When Cs4Ag3AuO4 (Fmm2, No. 42) is calculated with DFT (PBEsol), the mean distance from Ag to its 2 nearest neighbours is 2.039 Å.

When FeCoNi (Imm2) is calculated with r2SCAN meta-GGA, the calculated band gap is 0.00 eV.